Calculated properties

Within HSE06+D3(BJ), C<sub>14</sub>H<sub>12</sub>N<sub>2</sub>O<sub>4</sub> in P-1 (at 3 GPa) is found to have a calculated band gap of 3.39 eV.
Nb2Cu3 in I4/mmm was studied in v2-sregTM, where its mean density of states in a window of roughly ±0.2 eV centred on E<sub>F</sub> equals 0.652 states/eV per atom.
Cs<sub>3</sub>HO<sub>4</sub>S in P-43m (uniaxial strain ∥ [111]: -1%) was studied in DFT-HSE06, where its calculated minimum direct energy gap equals 4.107 eV, its m<sub>h</sub>* (harmonic average over directions) equals 0.564 m0, its strain-induced change in total energy equals 0.269 meV per atom and its uniaxial stress (+ tensile, − compressive) equals -0.258 GPa.
Within optB88-vdW, CrO<sub>2</sub>Sr in P4/mmm (remark: not the ground state) is found to have a net magnetization of 0.75 μB per atom.
Within DFT-r2SCAN, simple cubic phosphorus (at 10 GPa) is found to have a mean density of states in a window of roughly ±0.2 eV centred on E<sub>F</sub> of 0.271 states/eV per atom and a mean magnitude of the group velocity on the Fermi surface of 17.01 10⁵ m/s.
Within HISS, HfPd<sub>9</sub>Si<sub>2</sub> in P4/mmm is found to have a mean density of states in a window of roughly ±0.4 eV centred on E<sub>F</sub> of 0.183 states/eV per atom.
BeMg<sub>3</sub>S<sub>4</sub> in P-43m was studied in PET-MAD-S 1.6 (machine-learned potential), where its formation energy from the elements equals -1.52 eV per atom.
Within DFT-PBEsol, Co<sub>3</sub>Pt in I4/mmm is found to have a cell length a of 3.606 angstrom, a cell parameter along the c axis of 14.40 angstrom, a ρ<sub>calc</sub> of 13.19 g/cm³, a mean nearest-neighbour distance of 2.547 angstrom, a minimum distance from Co to its nearest neighbors of 2.546 angstrom and a longest Co bond length in the first coordination shell of 2.550 angstrom.
Within LDA+U, Cd<sub>2</sub>HfN<sub>4</sub>Zr in P2/m (at the lattice parameters of Mg<sub>2</sub>HfZrN<sub>4</sub>) (remark: doubtful) is found to have a m<sub>h</sub>* (harmonic average over directions) of 0.572 m0.
Within DFT (LDA), Co<sub>3</sub>IrPt in R3m is found to have a mean density of states in a window of roughly ±0.2 eV centred on E<sub>F</sub> of 1.350 states/eV per atom, a spin polarization ratio near the Fermi energy of -22.77 % and a largest atomic spin magnetic moment of 1.714 μ_B.
Within BEEF-vdW, C<sub>4</sub>TaTiV<sub>2</sub> in P2/m is found to have a formation energy from the elements of -0.62 eV per atom.
Within BEEF-vdW, RaNiCl6 in R-3m is found to have a bulk elastic modulus of 17 GPa.
Within DFT-r2SCAN, Hg<sub>2</sub>Pb<sub>3</sub>S<sub>4</sub>Te in R3m (at 6 GPa) is found to have a ΔV/V<sub>0</sub> of -8.045 %.
HfSe<sub>10</sub>Sn<sub>4</sub> in P-3m1 (-1.5% isotropic strain within the (0001) plane) was studied in r2SCAN+D3(BJ), where its cell length a equals 3.751 angstrom, its cell parameter along the c axis equals 31.48 angstrom, its ρ<sub>calc</sub> equals 6.247 g/cm³, its mean nearest-neighbour distance equals 2.686 angstrom, its minimum distance from Sn to its nearest neighbors equals 2.692 angstrom and its longest Sn bond length in the first coordination shell equals 2.692 angstrom.
Cd<sub>4</sub>OTe<sub>3</sub> in P3m1 was studied in DFT-HSE06, where its electron effective mass m* equals 0.09 m0.
GeN<sub>4</sub>SnZn<sub>2</sub> in Pmn2<sub>1</sub> (+0.75% isotropic strain within the (010) plane) was studied in PET-MAD-S 1.6 (machine-learned potential), where its mean atomic volume equals 12.5 Å³ per atom.